DFT results

According to MS2, the Al_Ga⁰ defect (site 2 of 2) in monoclinic ordered Ga₀.₅Al₀.₅P [Cm] (32-atom cell, from the pure elements) (remark: doubtful: it includes the strain energy of another functional's geometry) has a defect formation energy of -0.73 eV. At the r²SCAN level, the δ-NbNi₃(100) surface (6.3 Å film) shows a surface energy of 2.33 J/m². At the revPBE level, L12 WCo₃ shows a density of states within about 0.2 eV of the Fermi level of 0.970 states/eV per atom, a mean Fermi velocity of 2.047 10⁵ m/s and a largest spin moment on one atom of 0.000 μB. At the GGA-PBE level, Pb5S4Se [Immm] shows an energy of formation of -0.55 eV per atom. According to LDA, the Hf_Zr defect (14-fold site) in hexagonal Zr₆NiTe₂ [P6̄2m] (8.33% Hf) has a density of states within about 0.4 eV of the Fermi level of 0.715 states/eV per atom. At the SevenNet-l3i5 (machine-learned potential) level, trigonal BaCa₂F₆ [P3̄m1] shows a bulk modulus of 68 GPa. At the SevenNet-l3i5 (machine-learned potential) level, the Nb_W defect (site 2 of 2) in trigonal ordered W₀.₅Mo₀.₅S₀.₂₅Se₁.₇₅ [P3m1] (1 in 6) (remark: doubtful: it includes the strain energy of another functional's geometry) shows a substitution energy of -0.55 eV. According to LDA, a sheet of rhombohedral TiSSe [R3m] (1 layer) has a theoretical band gap of 0.39 eV. According to PBE+U, tetragonal lanthanum copper oxysulfide (LaCuOS) [P4/nmm] has a theoretical widest gap near the Fermi level of 1.972 eV and a theoretical gap between filled and empty levels of 1.972 eV. Experimentally, it has a band gap of 3.1 eV (ZrCuSiAs type). According to PET-OMat-S+D3(BJ) (machine-learned potential), monoclinic ordered Hf₀.₅Zr₀.₅PCl [Pm] has a shear modulus (Hill average) of 21.91 GPa, a Young's modulus (Hill average) of 53.95 GPa and a Poisson's ratio (Hill average) of 0.232. According to optB88-vdW, the (001) surface of cubic palladium monosilicide (PdSi) [P2₁3] (9.8 Å film) has a theoretical band gap of 0.00 eV. When bulk PdSi (B31, Pnma) is measured, the band gap is 0 eV (a metal, no gap). At the LDA level, orthorhombic ZrGa₂ [Cmmm] shows a density of states within about 0.4 eV of the Fermi level of 0.360 states/eV per atom. At the PET-OMat-S+D3(BJ) (machine-learned potential) level, the As_P⁰ defect (site 2 of 3) in monoclinic ordered InP₀.₆As₀.₂Sb₀.₂ [Cm] (30-atom cell, from the pure elements) shows a defect formation energy of 0.01 eV. According to GGA-PBE, the Fe_In defect in rhombohedral ordered Sc₀.₅In₀.₅N [R3̄m] (1 in 8) has a net spin moment of the cell of 5 μB and a largest spin moment on one atom of 3.575 μB. According to WC, NaSn3 [Pm-3m] has a density of states within about 0.4 eV of the Fermi level of 0.450 states/eV per atom. According to GGA-PBE, the 2H-copper gallium oxide(112̄0) surface (6.0 Å film) has an ionization potential of 4.92 eV.